DFT results

amorphous SiO2 with a surface OH density of 4.1 nm⁻², band of the C-C stretch of CH2 bonded to C and Si (mixed with the C-C stretch of CH3 bonded to C; rock of CH3 bonded to C; one mode per cell) at the reacting site after the step O-H* + O-Si(nPr)Cl2* → (O)2Si(nPr)Cl* + HCl (earlier: Si(nPr)Cl3 binds at O-H and loses Cl as HCl), supercell cross-section 1.5 nm² by r²SCAN+rVV10 (remark: such values missed their lab check in r2SCAN+rVV10; one small patch, and a learned potential made the glass; the product may have lower forms) → harmonic frequency ω 914 cm⁻¹, harmonic wavenumber with deuterium substituted for hydrogen 721 cm⁻¹